reaction cymene* → cyclo[C(CH(CH3)2)CHCHC(CH2)CHCH]* + H* on Ru(0001), cymene: p-cymene
functional: RPBE//rev-vdW-DF2
remark: not checked against measurements
reaction energy E_rxn, non-interacting separate adsorbates: -0.50 eV

CH2N(ads) → HCN(ads) + H(ads) on the Mo(111) surface
functional: optB88-vdW//rev-vdW-DF2
remark: not checked against measurements
reaction energy E_rxn, non-interacting separate adsorbates: -0.34 eV

a-SiO2 (4.1 OH/nm²), reaction O-H* + Hf(MeCp)2Me(OMe) → O-Hf(MeCp)2(OMe)* + CH4 (Hf(MeCp)2Me(OMe) = methoxo(methyl)bis(methylcyclopentadienyl)hafnium), 1.45 nm² supercell
functional: r2SCAN+rVV10
remark: not checked against measurements; one patch of a glass that a learned potential made; the gaseous product is hardly bound there; the reference surface relaxed to a lower form; the slab has a lower form
reaction energy before product desorption, relative to the separated reactants: -2.75 eV

CH2C(O)CHC(CH)O(ads) → CH2C(O)CHCO(ads) + CH(ads) on Rh(111)
functional: RPBE//rev-vdW-DF2
remark: not checked against measurements
reaction energy E_rxn, non-interacting separate adsorbates: -0.45 eV

CH2CHCHCHCHCHCC(ads) → CHCHCHCHCHCHCC(ads) + H(ads) on the Cu(111) surface
functional: optB88-vdW//rev-vdW-DF2
remark: not checked against measurements
reaction energy E_rxn, non-interacting separate adsorbates: 0.79 eV

2×1-reconstructed Si(001) with all other surface sites terminated by Cl, reaction Al(CH3)3(g) → Al(CH3)2* + CH3* (dissociative adsorption) at the two atoms of one dimer (bare Si and bare Si), 2.36 nm² supercell
functional: HSE06-D3(BJ)//r2SCAN+rVV10
remark: not checked against measurements
product energy relative to the isolated reactants: -3.04 eV

Al–acac bond breaking (Al(acac)I* → AlI* + acac*) on the Al/Ir-terminated IrAl(110) slab, acac: acetylacetonate
functional: rev-vdW-DF2
remark: this method puts whole depositions too far uphill
reaction energy E_rxn, non-interacting separate adsorbates: 0.90 eV

CH3NH(ads) → CH3(ads) + NH(ads) on Co(0001)
functional: optB88-vdW//rev-vdW-DF2
remark: not checked against measurements
reaction energy E_rxn, non-interacting separate adsorbates: -0.53 eV

TiSi2(131) surface step Si3H8(ad) → SiH3SiH2SiH2(ad) + H(ad) (Strukturbericht C54, Si/Ti-terminated, cell edges a < b < c)
functional: RPBE//rev-vdW-DF2
remark: not checked against measurements; a bond is so stretched that an adsorbate may be little more than its pieces
reaction energy E_rxn, non-interacting separate adsorbates: -0.66 eV

a-MoO3 with 4.1 OH/nm² (Mo native oxide model), reaction [C6H5N]H* + MoO2Cl2 → [C6H5N]MoO2Cl* + HCl at a full inhibitor layer of aniline (bound by aniline + OH* → C6H6N* + H2O; 2.7 per nm²), less one molecule per cell,, 1.46 nm² supercell
functional: optB88-vdW//r2SCAN+rVV10
remark: not checked against measurements; one patch of a glass that a learned potential made
reaction energy before product desorption, relative to the separated reactants: 0.13 eV
E(separated products) − E(separated reactants): 0.47 eV

Hf2Si2O5N2 glass, reaction Si-N + NH3 → Si-NH2 + H-N of one molecule with one Si-N bond, at one 1.78 Å bond picked for a low transition state and for a low product, with the attacked Si bonded to 3 O and 1 N, and the leaving N to 3 Si at angles of 116° and 120° to the bond
functional: rev-vdW-DF2 on r2SCAN+rVV10 geometries
remark: the same calculation in r2SCAN+rVV10 missed its lab check on reaction energies; a learned potential made the glass; other bonds change too; the search is unsure in glasses with a metal
ΔEr with respect to the isolated gas molecule and the empty glass host (exothermic if < 0): -1.19 eV

a-Al2O3 (7.2 OH/nm²), reaction [C2H5O]* + Hf(NMe2)4 → NMe2* + [C2H5O]Hf(NMe2)3 (Hf(NMe2)4 = tetrakis(dimethylamido)hafnium) at a full inhibitor layer of ethanol (bound by EtOH + OH* → C2H5O* + H2O; 5.4 per nm²), less one molecule per cell,, 1.11 nm² supercell
functional: optB88-vdW//r2SCAN+rVV10
remark: not checked against measurements; one patch of a glass that a learned potential made; the separated products may be too high; the slab has a lower form
E(separated products) − E(separated reactants): -0.08 eV

Cl-covered Ge(001)-2×1, reaction SiH3(g) + Cl* → SiH3Cl(g) (abstraction by a radical) at a surface Ge atom, 2.56 nm² cell
functional: RPBE//r2SCAN+rVV10
remark: not checked against measurements
E(separated products) − E(separated reactants): -1.26 eV
reaction energy to the adsorbed product state, referenced to the separated reactants, before desorption: -1.19 eV
desorption energy of the gaseous product: -0.07 eV

reaction W((CH3)3CN)2* → W(CH3C(CH2)(CH3)N)((CH3)3CN)* + H* on W(110)
functional: RPBE//rev-vdW-DF2
remark: this method puts whole depositions too far uphill; a ligand is bound by another atom than usual
reaction energy E_rxn, non-interacting separate adsorbates: 0.06 eV

the reaction cyclo[CH(SiH3)CHCHCHCH]* → (Cp)* + SiH3* on Si-terminated IrSi(011) (axes b < a < c)
functional: RPBE//rev-vdW-DF2
remark: not checked against measurements
reaction energy E_rxn, non-interacting separate adsorbates: -0.74 eV

C2H2_ad → CHC_ad + H_ad on PtSi (011) (Si-terminated, axes b < a < c)
functional: rev-vdW-DF2
remark: not checked against measurements
reaction energy E_rxn, non-interacting separate adsorbates: 0.66 eV